Compound, System, Method, Remark, Result
model 2 of the a-SiO2/a-InGaZnO4 interface with a nearby O vacancy and added Se, 1.2 Å into the amorphous InGaZnO4 from interface 1, r2SCAN, one site in one model; a metastable level in HSE06; the glass itself may hold the carrier; includes a wider rearrangement of the stack; its depth differs with its charge; the same calculation in HSE06 missed its lab check, defect level (+2/+1) above EV of a-InGaZnO4 1.11 eV
defect complex of an oxygen vacancy and an added nitrogen atom near the a-Al2O3/a-InGaZnO4 heterointerface, 6.4 Å into the amorphous InGaZnO4 from interface 1, HSE06, one site in one model; one charge is only metastable; the glass itself may hold the carrier; includes a wider rearrangement of the stack; its depth differs with its charge; this method missed its lab check, defect level (+1/0) above EV of a-InGaZnO4 2.98 eV